r²SCAN+rVV10 predicts that an antiparallel bilayer of SnSe2 midway between AbC AcB and AbC BaC stacking (at +4% biaxial strain, sites lettered from the bottom, anions in capitals) (remark: not checked against measurements) has a stacking energy with respect to AbC AcB of 27.46 meV per unit cell and an interlayer spacing d (between the facing atomic planes) of 3.141 Å.
r²SCAN+rVV10 predicts that an antiparallel bilayer of PtS2 on HfS2 in AbC CbA stacking (sites lettered from the bottom, anions in capitals, strained to a common lattice) (remark: not checked against measurements) has a stacking energy with respect to AbC AcB of 77.76 meV per unit cell, an interlayer spacing d (between the facing atomic planes) of 3.633 Å and an electrostatic potential difference (vacuum above minus vacuum below) of 95.8 mV.
rev-vdW-DF2 predicts that a 180°-twisted HfS2 bilayer with AbC CbA stacking (+4% in-plane biaxial strain, sites labeled bottom to top, uppercase for anions and lowercase for cations) (remark: not checked against measurements; sensitive to the choice of valence shells) has a stacking energy with respect to AbC AcB of 62.21 meV per unit cell and an interlayer spacing d (between the facing atomic planes) of 3.532 Å.
rev-vdW-DF2 gives a 180°-twisted PtS2 bilayer with AbC CbA stacking (-4% in-plane biaxial strain, sites labeled bottom to top, uppercase for anions and lowercase for cations) (remark: not checked against measurements; sensitive to the choice of valence shells) a stacking energy with respect to AbC AcB of 80.32 meV per unit cell and an interlayer spacing d (between the facing atomic planes) of 3.666 Å.